Calculated properties

Task: estimate the r²SCAN+SOC result for CB electrons in CaHf(BO₃)₂ (R3̄).
Answer: Seebeck coefficient at 900 K (doping 1e+18 per cm³) -783 μV/K, Seebeck coefficient at 900 K (doping 1e+19 per cm³) -585 μV/K, Seebeck coefficient at 900 K (doping 1e+20 per cm³) -387 μV/K and Seebeck coefficient at 900 K (doping 1e+21 per cm³) -191 μV/K

Q: What does r2SCAN give for PrCd₃P₃ (P6₃/mmc)?
A: The nearest neighbours (Cd–P) is 2.48 Å and the nearest neighbours (Pr–P) is 2.99 Å.

Q: What does r2SCAN give for Ag₂InBSe₄ (I4̄)?
A: The largest longitudinal e is 0.36 C/m², the size of hydrostatic d is 0.0 pC/N and the largest clamped film e31f is 0.64 C/m².

Task: estimate the r²SCAN+rVV10 result for CuAlP₂S₆ (R3).
Answer: volume 19.8 Å³ per atom

Q: What does r²SCAN+U give for MnPtTeO₆ (P3̄1c) (remark: without LO-TO splitting)?
A: The highest zone-center phonon frequency is 676 cm⁻¹.

Task: estimate the r2SCAN result for Cr₅B₃ (I4/mcm).
Answer: vibrational free energy (50 K) 73 meV/atom, vibrational free energy (100 K) 73 meV/atom, vibrational free energy (200 K) 67 meV/atom, vibrational free energy (298 K) 55 meV/atom, vibrational free energy (600 K) -18 meV/atom and vibrational free energy (1000 K) -170 meV/atom

Q: What does r2SCAN give for B-type aluminium metaphosphate (300 K)?
A: The lattice thermal conductivity within one 100 nm grain (a) is 2.6 W/(m K), the lattice thermal conductivity within one 100 nm grain (b) is 1.9 W/(m K) and the lattice thermal conductivity within one 100 nm grain (c) is 2.9 W/(m K).

Q: What does r2SCAN give for BaCuScSe₃ (Cmcm)?
A: The strongest infrared line is 146 cm-1, the strongest infrared line's intensity is 711 km/mol, the total infrared intensity is 2052 km/mol and the highest polar longitudinal frequency is 263 cm-1.

Q: What does r2SCAN give for Ti₂Ge₃Si (Pmma)?
A: The rms displacement along one axis at 298 K (Ti) is 0.065 Å, the rms displacement along one axis at 298 K (Ge) is 0.072 Å and the rms displacement along one axis at 298 K (Si) is 0.072 Å.

Q: What does r²SCAN+rVV10 give for Mn₂HfSe₆ (C2/m) (300 K)?
A: The cubic forces at classical thermal displacements percent of harmonic is 18, the four phonon percent of heat carrying phonons scattering is 6 and the tunnelling percent of conductivity is 1.

Task: estimate the r2SCAN result for Ca₂Zr₃O₈ (C2/m) (remark: without LO-TO splitting).
Answer: highest zone-center phonon frequency 644 cm⁻¹

As measured, WB (β, Cmcm) has a resistivity of 86 μΩ cm. As measured, WB (β, orthorhombic Bf CrB-type, Cmcm) has a resistivity of 25 μΩ cm.
Q: What does r2SCAN give for alpha-WB (I41/amd)?
A: The resistivity at 300 K (a) is 14 μΩ cm and the resistivity at 300 K (c) is 19 μΩ cm.